formula, space group, case, theory, remark, result
amorphous ternary oxide containing gallium and zinc in a mole ratio of 1 to 2, -, "O atom (bonded to 2 Ga and 1 Zn; to 2 Ga and 2 Zn without the defect; 3.90 Å from the defect) at an O vacancy holding one H (charge -1; as H on metal; the missing O was bonded to 1 Ga and 3 Zn; nearest metals Zn at 1.3 Å, Ga at 1.7 Å, Zn at 2.0 Å, Zn at 2.1 Å and Zn at 3.2 Å)", r²SCAN, "such values missed their lab check; a learned potential made the glass; it may ionize in a larger cell; metals trap two of the electrons, and in HSE06 such forms are almost never as stable as charge +1", C_Q(¹⁷O) 4.71 MHz; asymmetry parameter η of the electric field gradient tensor 0.33
second intermediate in the aqueous cleavage of the Sn-O bond of SnF3-OSi(OH)3 (a cluster model of a silicate of Sn) by H2O2 (keeping its O-O bond), -, "3 further explicit waters, etchant at 1 mol/L, a path on which the metal first binds the new group; at this point: with the bond whole and a new group other than water on the metal", ωB97M-V/SMD//B3LYP-D4, -, bond order (Wiberg) of the Sn–O linkage to the departing fragment 0.34; IAO charge on the central Sn atom 2.08 e; IAO charge on the leaving O -0.89 e
elementary step SiHCl3* → SiHCl2* + Cl* on the Si termination of tetragonal MoSi2(112) at 14.5 nm⁻² F precoverage, -, simulation cell of 1.24 nm² in the surface plane, r²SCAN+rVV10//rev-vdW-DF2, "the same calculation in rev-vdW-DF2 missed its lab check on clean surfaces' barriers; the layer has a lower arrangement that the search missed; the surface itself rearranges; the layer rearranges into a higher form than its reference, and a lower one may exist; may include a further rebuilding of the surface", "ETS relative to the gas-phase reactant 2.93 eV; transition-state destabilization relative to the clean surface, both energies referenced to the gas (positive = less stable) 2.64 eV"
amorphous ternary oxide containing indium and gallium in a mole ratio of 2 to 1, -, "O atom (bonded to 4 In; 2.66 Å from the defect) at interstitial H (charge -1; as a hydroxyl; nearest metals In at 2.5 Å, In at 2.7 Å, In at 2.7 Å, In at 2.7 Å and In at 2.8 Å)", r²SCAN, "such values missed their lab check; a learned potential made the glass; metals trap two of the electrons, and in HSE06 such forms are almost never as stable as charge +1; includes a lasting rearrangement of the glass; the sign means little, as η is near 1", C_Q(¹⁷O) -2.40 MHz; asymmetry parameter η of the electric field gradient tensor 0.98
"m-ZrO2 (001) slab in vacuum (P21/c, 6 cation layers)", -, "bare 2×1 supercell of 54 Å² with 1 Ce substituting for Zr, dopants in the surface cation layer", PBEsol on r²SCAN+rVV10 geometries, not checked against measurements, "solution energy per Ce from fluorite-type (C1) CeO2, precipitating monoclinic ZrO2 -0.254 eV per Ce; doping-induced change in the vacuum level difference (dopant-side surface minus opposite surface) -0.49 eV"
AlN(10-10) (clean surface), -, "O atom (in C12H10Co2O6; bonded to C, and to Al of the surface; O-C 1.19 Å, O-surface Al 2.02 Å) of reacted dicobalt hexacarbonyl tert-butylacetylene (rearranged), adsorption density 0.59 nm⁻²", r²SCAN+rVV10, other products may be lower, vertical position with respect to the top non-H surface atom prior to adsorption 1.9 Å
Al3Hf, No. 139, "unsupported (001) film with a thickness of 2.88 nm, made, D0_22, 13-layer slab with Al termination on both sides, T = 300 K, transport along [110]", r²SCAN, not checked against measurements, Sharvin conductance per unit width 14.4 G₀/nm; specific ballistic conductance Gb/A 0.388 ×10¹⁵ S/m²; conductance per unit cross section relative to bulk in the ballistic limit 0.834; σ/σ_bulk (same constant τ) 0.654
sapphire (Al2O3), -, "tantalum incorporated on the aluminum sublattice (TaAl), charge -1, spin 3/2, about C3 symmetry, nucleus: Al with 6 O at 1.87 to 1.99 Å, 2.69 Å from the atom with the most spin", HSE06, -, quadrupole coupling constant CQ(²⁷Al) 1.83 MHz; ηQ 0.00; site spin magnetisation (Voronoi-cell integration) 0.020 electrons; s-projected spin magnetization within the atom's PAW sphere -0.001 electrons; local p-channel spin population (PAW-sphere projection) 0.002 electrons; Nd↑ − Nd↓ in the atom's PAW sphere 0.005 electrons
"bare NiSi(010), in the setting Pnma, whose b is the shortest axis", -, "recoil ejection of Si from the surface, kick 25° from the outward normal at a random open azimuth to the Si atom, which has 4 Si-Ni and 1 Si-Si bonds to the surface and lies 0.01 Å below the highest atom, 1.13 nm² cell at 0 K, one trajectory after a recoil of 9.137 eV", r²SCAN molecular dynamics, -, kinetic energy of Si along the surface normal at t = 8.03 fs 7.05 eV; kinetic energy of Si along the surface normal at t = 15.21 fs 6.28 eV; kinetic energy of Si along the surface normal at t = 22.84 fs 5.25 eV; kinetic energy of Si along the surface normal at t = 31.05 fs 4.03 eV; kinetic energy of Si along the surface normal at t = 41.58 fs 2.79 eV; kinetic energy of Si along the surface normal at t = 54.81 fs 1.82 eV
β-ZrF4(100) with one added ZrF4 unit, -, "reaction ZrH2* + 2 F* → ZrH2F2(g) at the added Zr atom (originally bonded to 6 F), 1.54 nm² cell", rev-vdW-DF2//r²SCAN+rVV10, not checked against measurements, desorption energy (E_des) of the etch product 1.89 eV
rutile TiO2, P42/mnm, "Ga on Ti's site, net spin 1 μB at charge 0 and 0 μB at charge -1", HISS, depends on the cell's size; the host also self-traps holes; such values missed their lab check, vertical absorption energy for exciting a valence band electron to the defect at charge 0 2.44 eV
NiSi2, No. 225, scandium incorporated on the silicon sublattice (ScSi), r²SCAN, -, Sc Bader charge 1.51 e; magnetic moment on the Sc atom 0 μ_B; relaxation volume 8.0 Å³; shortest Sc-Ni interatomic distance 2.46 Å; shortest Sc-Si interatomic distance 2.73 Å
amorphous ternary oxide containing indium and zinc in a mole ratio of 1 to 3, -, "Zn atom (bonded to 5 O; to 4 O without the defect; 2.19 Å from the defect) at an O vacancy (charge +2; the missing O was bonded to 1 In and 2 Zn; nearest metals Zn at 2.2 Å, In at 2.2 Å, Zn at 2.2 Å, Zn at 2.5 Å and Zn at 2.8 Å)", r²SCAN, such values missed their lab check; a learned potential made the glass, ⁶⁷Zn quadrupole coupling constant (C_Q) 27.7 MHz; asymmetry parameter η of the electric field gradient tensor 0.37
A-La2O3, -, "vacancy–aluminum defect pair (VO–AlLa), charge +2, on the O site with 6 La at 2.73 Å and the O site with 4 La at 2.37 to 2.45 Å, atom: O with 1 Al at 1.80 Å and 3 La at 2.45 to 3.00 Å, 1.8 Å from the defect", r²SCAN, -, net Bader charge on O in the ground state -1.53 e; shift in the QTAIM atomic charge of O from its value in the defect-free crystal -0.17 e
Ni2Al3, No. 164, "tungsten diffusing by the vacancy mechanism, substitutional on the Ni site, paired with V_Ni", r²SCAN, this method missed its lab check; an upper bound, diffusion activation energy at constant vacancy concentration 1.66 eV
Ca-doped polar orthorhombic HfO2 (Pca2₁) with Ca on 6.25% of cation sites and charge-compensating vacancies on 3.12% of O sites, -, "(001) film with εxx = εyy = -2% in the film plane, one Hf30Ca2O62 SQS supercell, all polar units switched together via the tetragonal phase", r²SCAN, the same calculation in r2SCAN+rVV10 missed its lab check; real films switch at far lower fields, forward intrinsic coercive field (maximum-slope estimate from the switching path) 12.3 MV/cm; backward intrinsic coercive field (maximum-slope estimate from the switching path) 5.1 MV/cm
amorphous ternary oxide containing gallium and zinc in a mole ratio of 1 to 1, -, "O atom (bonded to 1 Ga and 2 Zn; 2.89 Å from the defect) at an O vacancy with one H 2.5 Å away (charge -1; as H on metal; the missing O was bonded to 1 Ga and 2 Zn; the metals nearest to the vacant site are Ga at 1.6 Å, Zn at 1.7 Å, Zn at 2.2 Å, Ga at 2.9 Å and Ga at 3.3 Å)", LAK on r²SCAN geometries, "such values missed their lab check; a learned potential made the glass; metals trap two of the electrons; the sign means little, as η is near 1", C_Q(¹⁷O) 4.82 MHz
CuZn, No. 221, [111] tensile deformation with full transverse and shear relaxation, r²SCAN, this method missed its lab check; in r2SCAN an instability sets in before the peak, "theoretical tensile strength, taken at the first true-stress peak 16.4 GPa; σ_ideal/E 0.062"
Y-doped polar orthorhombic HfO2 (Pca2₁) with Y on 6.25% of cation sites and charge-compensating vacancies on 1.56% of O sites, -, "Hf30Y2O63 SQS (one configuration), (001) film strained biaxially by +2%, collective polarization reversal with role reversal of polar and spacer layers", LDA, not checked against measurements; probably an upper bound, polarization reversal barrier 28.4 meV per formula unit
NH2 adsorbed on Mo(321) precovered with 2.4 (Cp) per nm², -, 1.67 nm² cell, r²SCAN+rVV10//rev-vdW-DF2, the same calculation in rev-vdW-DF2 missed its lab check on clean surfaces; the layer rearranges into a lower form than its reference, "formation energy (reference species: NH3(g), H2(g)) -1.54 eV"
Al diffusion along the coincidence interface of Ru(0001) with Si-terminated 3C-SiC(111), -, "near-coincidence 4:3 cell, rotated through 30°, SiC layer under 1.4% and 1.4% in-plane strain", PBEsol, "the same calculation in r2SCAN missed its lab check; an idealized interface; metastable, as the host can rebuild around the defect", "activation energy difference relative to bulk diffusion, along the easiest direction -1.16 eV; lowest grain-boundary diffusion activation energy relative to bulk, including the segregation energy -1.75 eV"
InGaZnO4, No. 10, "vacancy–gallium defect pair (VIn–GaZn), with an ordered cation distribution, In sublattice site surrounded by 6 O at 2.19 Å on average, net spin moment 1 μB when the charge is -1 and 0 μB when it is -2", HSE06, "such barriers missed their lab check, and real ones can be far lower", "height of the crossing point above the initial-state minimum in the configuration coordinate diagram, electron capture at q = -1 0.05 eV"
"breaking of the Ti-O bond in a cluster model of TiO2, Ti(OH)F2-OTi(OH)3, on reaction with OH⁻ in the aqueous phase", -, "3 additional explicit water molecules, 1 M etchant, hydrolysis", ωB97M-V/C-PCM//B3LYP-D4, "this method missed its lab check; the change with temperature is unreliable; the metal has fewer neighbors than in many solids, so may react far more easily than its film; the metal may hold too few waters; ωB97M-V's barriers on metals are below measured ones; forms with a further bridge, which can be much lower, were left out", log10(k_Eyring/s⁻¹) per bond at 80 °C with 1 mol/L etchant 5.7
HfZrO4, No. 7, "scandium incorporated on the hafnium sublattice (ScHf), polar orthorhombic phase, Hf and Zr in alternate (001) planes, charge +1, spin 1, about C1 symmetry, nucleus: O with 2 Zr at 2.06 to 2.14 Å and 1 Hf at 2.15 Å, 2.68 Å from the atom with the most spin", HSE06, "a lower, rearranged state exists", oxygen-17 hyperfine interaction tensor eigenvalue closest to zero 0.70 MHz; ¹⁷O HFC principal value Aii (second largest in magnitude) 1.24 MHz; ¹⁷O A-tensor eigenvalue of largest magnitude -9.67 MHz; core spin-polarisation contribution to A_iso(¹⁷O) 2.95 MHz